reaction Ru(CH2CHCHCH2)(PhEt)(g) + 8 N2O(g) → Ru(s) + PhEt(g) + 4 CO2(g) + 3 H2(g) + 8 N2(g), PhEt: ethylbenzene by ωB97M(2) with measured sublimation enthalpies (remark: the same calculation in ωB97M-V missed its lab check) → reaction enthalpy at 298 K -24.47 eV